Calculated properties

[r²SCAN+SOC] TaPd2 (space group Immm), Sn substituting for Ta, 1 in 9 (remark: doubtful: it includes the strain energy of another functional's geometry): substitutional energy = 0.41 eV
[r2SCAN] Al6AsP5 (space group Cm), Si substituting for P (site 2 of 3), 1 in 15: substitutional energy = 3.04 eV
[MACE-MPA-0 (machine-learned potential)] Cu2C2N2TeS (space group Pm): atomic volume = 20.9 Å³/atom
[PBEsol] Ba2Ta2O7 (space group #63), strontium-on-barium substitution (12-fold site), 1/8 substitution: computed widest DOS gap near the Fermi level E_F = 2.925 eV, computed ε(lowest unoccupied) − ε(highest occupied) = 2.925 eV